Computed values

In8Zn, (100)-oriented film, thickness ≈ 10 Å, indexed as {110} in the underlying cubic cell by DFT-PBEsol => a-axis length 4.471 Å, b-axis length 9.841 Å, average nearest-neighbor distance 3.051 Å, thickness between the outermost atoms 8.332 Å
monoclinic GaNi2S3 (No. 9), (010)-oriented surface, thickness t = 16.2 Å by DFT-r2SCAN => E_surf 0.64 J/m²
tetragonal ordered AlZrTe0.5Se0.5 (No. 99) by DFT-HSE06 => calculated E_gap 0.00 eV
orthorhombic Ni5Pt6Co (No. 65), (010)-oriented surface, thickness t = 17.1 Å by DFT-r2SCAN => magnetic moment 0.77 μB/atom
tetragonal ordered Hg0.5Zn0.5Se (No. 122) by DFT-HSE06 => heat of formation -0.58 eV atom⁻¹
trigonal MoTiTe4 (No. 164), Se_Te (site 1 of 4), on 1 of 24 sublattice sites by r2SCAN+rVV10 => density of states within about 0.4 eV of the Fermi energy 0.304 states/eV per atom
Hf2CoNi3Si4 (P-4m2), Bi substituting for Si (next to 2 Co, 2 Ni and 1 Si), 6.25% Bi by DFT-PBEsol => a-axis length 3.740 Å, lattice constant c 9.693 Å, average nearest-neighbor distance at the 5-coordinate dopant site 2.493 Å, atomic volume change ΔΩ/Ω0 2.876 %
Sr2OsH6 (Fm-3m) by DFT-HSE06 => calculated smallest direct gap 3.731 eV
AuPd2InSn2 (P-3m1), (10-10) surface, 15.9 Å film by DFT-HSE06 (remark: doubtful: it includes the strain energy of another functional's geometry) => E_surf 0.37 J/m²
monoclinic Mo3TaSe8 (No. 6), two-dimensional crystal, 2-layer stack by rVV10 => density of states within about 0.2 eV of the Fermi energy 0.395 states/eV per atom
orthorhombic Sc2CaSiN4 (No. 63), neutral V_Sc, 48-atom host supercell by BEEF-vdW (remark: doubtful: the moment doesn't fit the electron count, so bands are partly filled on this k-mesh) => calculated widest gap in the density of states around EF 1.110 eV, calculated energy separation between the highest filled and lowest empty states 0.000 eV
trigonal AlYMg (No. 157), Sn_Al (next to 3 Mg and 6 Y), on 1 of 9 sublattice sites by SCAN+rVV10 => density of states within about 0.4 eV of the Fermi energy 0.392 states/eV per atom